Computed values

Formula & Symmetry & Case & Method & Density of states within about 0.2 eV of the Fermi level [states/eV per atom] & Mean Fermi velocity [10⁵ m/s] & Drude plasma energy (mean over directions) [eV] & Drude plasma energy (in the basal plane) [eV] & Drude plasma energy (along c) [eV] & Resistivity times mean free path, ρλ (mean over directions) [10⁻¹⁶ Ω m²] \\
\hline
Ba$_{2}$MgCu & R3m & lattice parameters set to Ba$_{2}$MgPd values & PBEsol & 0.874 & 3.655 & 3.153 & 3.447 & 2.459 & 21.38 \\